Calculated properties

cuprite cuprous oxide, carbon substitutional on oxygen by HSE06 => minimum stable charge state -2 e